* TiV$_{3}$In$_{2}$Ge$_{2}$ (#156): PET-OMat-S (machine-learned potential) energy of formation 0.1 eV per atom
* PdSiP$_{2}$ (#46): MACE-MPA-0 (machine-learned potential) energy of formation -0.2 eV per atom
* Cd2Zn5Se7 (R3m): DFT (PBEsol) energy of formation -0.6 eV per atom
* antiperovskite Mn4N (Pm-3m): DFT (PBEsol) energy of formation -0.3 eV per atom [observed: formation enthalpy -30.5 kcal/mol (ε, 298 K)]
* Li2PbI4 (Imma): DFT (LDA) (remark: doubtful: it includes the strain energy of another functional's geometry) energy of formation -1.2 eV per atom
* Nb$_{2}$MoGe$_{2}$ (#127): PET-OMAD-S (machine-learned potential) energy of formation -0.4 eV per atom
* Mg4HfSiO8 (P3m1): hybrid DFT (HSE06) energy of formation -2.9 eV per atom
* PbHg$_{4}$S$_{3}$Se$_{2}$ (#12): DFT (LDA) (remark: doubtful: it includes the strain energy of another functional's geometry) energy of formation -0.4 eV per atom
* EuNiGa6 (P4/mmm): DFT (r2SCAN) energy of formation -0.5 eV per atom
* Sr$_{8}$TiRuO$_{12}$ (#148): MACE-MPA-0 (machine-learned potential) energy of formation -2.7 eV per atom
* RbMg$_{4}$P$_{3}$ (#166): DFT (r2SCAN) energy of formation -0.8 eV per atom
* BiAsTe (#62): PET-OMAD-S (machine-learned potential) energy of formation 0.0 eV per atom
* VTaCSe$_{2}$ (#156): rVV10 energy of formation -0.7 eV per atom
* FeNi$_{4}$Zn$_{2}$Sn (#123): DFT (LDA) (remark: not the ground state) energy of formation -0.1 eV per atom
* ScRhPtSn (#119): PET-OMat-S (machine-learned potential) energy of formation -0.9 eV per atom
* InSn$_{3}$ (#122): AM05 energy of formation 0.0 eV per atom
* Al$_{4}$As$_{3}$Sb (#121): MACE-MPA-0+D3(BJ) (machine-learned potential) energy of formation -0.3 eV per atom
* NbTiSe$_{4}$ (#65): PET-MAD-S 1.6 (machine-learned potential) energy of formation -1.0 eV per atom
* Cu6Si (P4/mmm): DFT (r2SCAN) energy of formation 0.0 eV per atom
* Na$_{4}$KI$_{5}$ (#166): hybrid DFT (HSE06) energy of formation -1.5 eV per atom
* V$_{2}$W$_{2}$S$_{7}$Te (#156): rev-vdW-DF2 energy of formation -0.9 eV per atom
* Ti$_{2}$Ge (#140): DFT (LDA) (remark: doubtful: it includes the strain energy of another functional's geometry) energy of formation -0.6 eV per atom
* LiCu$_{7}$O$_{4}$ (#12): DFT (r2SCAN) energy of formation -0.7 eV per atom
* RuPt$_{6}$Ni (#123): DFT (PBEsol) energy of formation 0.0 eV per atom